DFT results

HISS gives an N vacancy near the interface of amorphous Al2O3 on amorphous Si3N4 (4.1 Å into the amorphous Si3N4 from interface 2, at a site bonded to 2 Si, Fermi level at the VBM of amorphous Si3N4, against N2 molecules) (remark: one site in one model; its rebonding leaves an atom further out short of a bond; not checked against measurements) a ΔHf (q = +2) of -1.00 eV.
r²SCAN+rVV10//rev-vdW-DF2 gives Si-terminated TaSi₂(101̄2) with 13.8 H per nm² preadsorbed plus a further adsorbed H atom (1.53 nm² of surface per periodic cell) (remark: the same calculation in rev-vdW-DF2 missed its lab check on clean surfaces; the surface itself rearranges) a formation energy with H₂(g) as the reference state of -0.15 eV and an E_ads − E_ads(clean surface), positive if weaker of 0.31 eV.
r²SCAN+rVV10//rev-vdW-DF2 predicts that Ti(N(CH3)2)3Cp adsorbed on Si-terminated C54-TiSi2(111) precovered with 7.7 CH3 per nm² (1.82 nm² of surface per periodic cell) (remark: the same calculation in rev-vdW-DF2 missed its lab check on clean surfaces) has an E_form vs. Ti(N(CH₃)₂)3Cp(g) of -0.73 eV.
rev-vdW-DF2 predicts that adsorbed Ni atom on the Si-terminated (111) surface of NiSi₂ carrying 15.6 preadsorbed Si per nm² (1.15 nm² of surface per periodic cell) (remark: this method missed its lab check on clean surfaces) has a formation energy referenced to solid Ni of -0.12 eV and an E_ads − E_ads(clean surface), positive if weaker of 0.16 eV.
RPBE//rev-vdW-DF2 gives CHCO adsorbed on Ir(100) (remark: the same calculation in rev-vdW-DF2 missed its lab check) an E_form (ref. CH₄(g), H₂O(g), H₂(g)) of 2.81 eV.
r2SCAN predicts that Zn-on-Al substitutional defect near the amorphous Al₂O₃/amorphous InGaZnO₄ heterointerface (2.0 Å into the amorphous Al2O3 from interface 2, at a site bonded to 4 O, Fermi level at the VBM of amorphous InGaZnO4, against hcp Zn and fcc Al) (remark: one site in one model; not checked against measurements) has a ΔHf (q = 0) of 6.25 eV and a ΔHf (q = -1) of 6.49 eV.
r²SCAN+rVV10//rev-vdW-DF2 gives Rh(CO)2 adsorbed on Al/Rh-terminated RhAl(110) precovered with 5.9 Al(CH3) per nm² (1.01 nm² cell) (remark: the same calculation in rev-vdW-DF2 missed its lab check on clean surfaces) an E_f (vs. Rh(s), CH₄(g), H₂O(g), H₂(g)) of 2.50 eV and an E_ads − E_ads(clean surface), positive if weaker of -0.09 eV.
RPBE//rev-vdW-DF2 gives the adsorbed acetylacetonato complex AlH(acac) on Pt(111) (acac: acetylacetonate) (remark: the same calculation in rev-vdW-DF2 missed its lab check; a pose with a barely broken bond is lower; some starts fell apart, so it may be short-lived) an E_f (vs. Al(s), CH₄(g), H₂O(g), H₂(g)) of 4.34 eV.
HSE06 predicts that Zn-on-Si substitutional defect near the amorphous SiO₂/amorphous InGaZnO₄ heterointerface (1.0 Å into the amorphous SiO2 from interface 1, at a site bonded to 4 O, Fermi level at the VBM of amorphous InGaZnO4, against hcp Zn and Si) (remark: one site in one model; includes a wider rearrangement of the stack; not converged with the cell's size; a hybrid's energy for a metal is a doubtful reference; not checked against measurements) has a ΔHf (q = +2) of 5.27 eV and a ΔHf (q = +1) of 6.37 eV.
HISS gives an O vacancy near the interface of monoclinic ZrO2(001) on amorphous SiO2 (0.5 Å into the monoclinic ZrO2 from interface 2, at a site bonded to 1 Si + 2 Zr, Fermi level at the VBM of monoclinic ZrO2, against O2 molecules) (remark: one site in one model; not checked against measurements) a ΔHf (q = +1) of 2.08 eV and a ΔHf (q = 0) of 6.19 eV.
optB88-vdW//rev-vdW-DF2 predicts that SiH₂CH₃/Si-terminated NbSi₂(101̄2) with an Cl precoverage of 9.1 nm⁻² (1.53 nm² of surface per periodic cell) (remark: the same calculation in rev-vdW-DF2 missed its lab check on clean surfaces; the surface itself rearranges; the layer rearranges into a higher form than its reference, and a lower one may exist; the layer has a lower arrangement that the search missed; the search may have missed a lower arrangement of the layer; may include a further rebuilding of the surface) has an E_form (ref. CH₄(g), SiH₄(g), H₂(g)) of 0.12 eV and an E_ads − E_ads(clean surface), positive if weaker of 0.76 eV.
HISS gives interstitial H near the interface of nitrided SiO2 on 4H-SiC(11-20) (0.2 Å into the 4H-SiC from interface 1, bonded to 1 N at charge +1, bonded to 1 Si at charge -1, Fermi level at the VBM of 4H-SiC, against H2 molecules) (remark: one site in one model; not checked against measurements) a ΔHf (q = +1) of -1.77 eV, a ΔHf (q = 0) of 2.69 eV and a ΔHf (q = -1) of 4.25 eV.
rev-vdW-DF2 gives SiH₃SiH₂SiH₂_ad on the CoSi(100) facet terminated by both Co and Si and already bearing PF₃ at a surface density of 4.3 nm⁻² (1.17 nm² of surface per periodic cell) (remark: this method missed its lab check on clean surfaces; an adsorbed state may be short-lived) a ΔE_form (ref. SiH₄(g) and H₂(g)) of -0.79 eV.
RPBE//rev-vdW-DF2 predicts that CH₃O adsorbed on the (0001) face of ruthenium after preadsorption of 1.9 C5H4CH3 groups per nm² (1.59 nm² of surface per periodic cell) (remark: the same calculation in rev-vdW-DF2 missed its lab check on clean surfaces) has an E_form (ref. CH₄(g), H₂O(g), H₂(g)) of 1.33 eV.
HSE06 gives extra H atom at an interstitial site near the amorphous HfO₂/amorphous Al₂O₃ interface (1.1 Å into the amorphous Al₂O₃ from interface 1, bonded to 1 O in charge +1 and to 1 Al + 1 Hf in charge -1, EF at the VBM of amorphous HfO₂, vs. H₂ molecules) (remark: one site in one model; its depth differs with its charge; not checked against measurements) a ΔHf (q = +1) of -3.17 eV.
RPBE//rev-vdW-DF2 predicts that CH2CCH2O adsorbed on Co(0001) (remark: the same calculation in rev-vdW-DF2 missed its lab check) has an E_form (ref. CH₄(g), H₂O(g), H₂(g)) of 4.86 eV.
optB88-vdW//rev-vdW-DF2 gives CH2CHCH2 adsorbed on Ni-terminated δ-Ni2Si(100) (axes b < a < c) precovered with 1.9 Cl per nm² (1.05 nm² cell) (remark: the same calculation in rev-vdW-DF2 missed its lab check on clean surfaces) a ΔE_form (ref. CH₄(g) and H₂(g)) of 2.03 eV and an E_ads − E_ads(clean surface), positive if weaker of 0.08 eV.
RPBE//rev-vdW-DF2 gives CH3CH2CHC adsorbed on Al/Ru-terminated RuAl(110) (remark: the same calculation in rev-vdW-DF2 missed its lab check) a ΔE_form (ref. CH₄(g) and H₂(g)) of 3.92 eV.
rev-vdW-DF2 predicts that AlH(CH₃) adsorbate on Al/Ni-terminated NiAl(110) with a preadsorbed iPr-dad density of 1.2 nm⁻² (1.64 nm² cell, iPr-dad: 1,4-diisopropyl-1,4-diazabutadiene) (remark: this method missed its lab check on clean surfaces) has an E_f relative to Al(s) and CH₄(g) of -0.46 eV.
r2SCAN predicts that a near-interface H interstitial at HfO₂ on GaN(0001) (1.0 Å into amorphous HfO₂ from interface 1 (Ga face, (0001), of GaN against HfO₂), bonded to 1 O at charge +1 and to 2 Hf at charge -1, EF at the GaN VBM, vs. H₂ molecules) (remark: one site in one model; the H stays a proton, with its electrons on the stack's own atoms; not checked against measurements) has a ΔHf (q = 0) of 1.60 eV.
rev-vdW-DF2 gives Mo(PF3)2 adsorbed on Mo/Si-terminated tetragonal MoSi2(110) (remark: this method missed its lab check; a ligand is bound by another atom than usual) an E_f (vs. Mo(s), HF(g), PH₃(g), H₂(g)) of -4.18 eV.
RPBE//rev-vdW-DF2 predicts that Al(CH₃) on the Al-terminated (101̄1) surface of Ni₂Al₃ (remark: the same calculation in rev-vdW-DF2 missed its lab check) has a formation energy with Al(s), CH₄(g) and H₂(g) as reference states of 0.11 eV.
r2SCAN gives an N vacancy near the interface of SiO2 on Si3N4 (model 2) (6.3 Å into a-Si₃N₄ from interface 2, 3 Si neighbors (EF = E_VBM of a-Si₃N₄, μ set by N₂ molecules)) (remark: one site in one model; not checked against measurements) a ΔHf (q = +2) of 1.46 eV, a ΔHf (q = +1) of 2.29 eV, a ΔHf (q = 0) of 3.04 eV and a ΔHf (q = -1) of 5.07 eV.
HSE06 predicts that interstitial O near the interface of HfO2/SiO2 on Si(001) (model 2) (3.2 Å into the amorphous HfO2 from interface 3, the second interface of SiO2 with HfO2, bonded to 1 Hf + 1 Si at charge -2, Fermi level at the VBM of Si, against O2 molecules) (remark: one site in one model; includes a wider rearrangement of the stack; the defect moves or rebonds away from this site; not checked against measurements) has a ΔHf (q = -2) of -2.17 eV.